First-principles data

Q: What does PET-MAD-S 1.6 (machine-learned potential) give for Sc3AlIn2F14 (Imm2, #44)?
A: The lowest zone-center optical phonon frequency (negative if imaginary) is -40.21 cm⁻¹.

Q: What does GGA-PBEsol give for ordered In0.8Al0.2P0.6As0.4 (I-4m2, #119)?
A: The lowest zone-center optical phonon frequency (negative if imaginary) is 48.12 cm⁻¹.

Task: estimate the SevenNet-l3i5 (machine-learned potential) result for MgSn3S2Se2 (R-3m).
Answer: lowest zone-center optical phonon frequency (negative if imaginary) 22.88 cm⁻¹

Task: estimate the MACE-MPA-0 (machine-learned potential) result for TiNi3 (P2_1/m, #11).
Answer: lowest zone-center optical phonon frequency (negative if imaginary) 90.69 cm⁻¹

Task: estimate the MACE-MPA-0 (machine-learned potential) result for CsNa2Bi (Fm-3m, #225).
Answer: lowest zone-center optical phonon frequency (negative if imaginary) 45.95 cm⁻¹

Q: What does MACE-MPA-0 (machine-learned potential) give for Mn4FeGe (Cmmm, #65)?
A: The lowest zone-center optical phonon frequency (negative if imaginary) is 123.6 cm⁻¹.

Q: What does PET-OMat-S (machine-learned potential) give for GaCoF6 (R-3)?
A: The lowest zone-center optical phonon frequency (negative if imaginary) is 114.5 cm⁻¹.

Task: estimate the GGA-PBEsol result for PbAl2ZrO6 (Amm2).
Answer: lowest zone-center optical phonon frequency (negative if imaginary) 80.54 cm⁻¹, ε_∞ (isotropic average) 5.003, photon energy at which the absorption coefficient reaches 10 μm⁻¹ 4.087 eV, reflectance at 589 nm 16.78 %, RI at 589 nm 2.387 and imaginary refractive index (589 nm) 0.000

Q: What does optB88-vdW give for KZnBi (P4/nmm)?
A: The lowest zone-center optical phonon frequency (negative if imaginary) is 29.20 cm⁻¹.

Task: estimate the SevenNet-0 (machine-learned potential) result for Na2ScTiS4 (P2/m, #10).
Answer: lowest zone-center optical phonon frequency (negative if imaginary) 78.84 cm⁻¹

Task: estimate the MACE-MPA-0 (machine-learned potential) result for ordered In0.5Al0.5S (Cm, #8).
Answer: lowest zone-center optical phonon frequency (negative if imaginary) 35.01 cm⁻¹

Task: estimate the r²SCAN result for FeCoSi (P63/mmc) (remark: doubtful).
Answer: lowest zone-center optical phonon frequency (negative if imaginary) -67.23 cm⁻¹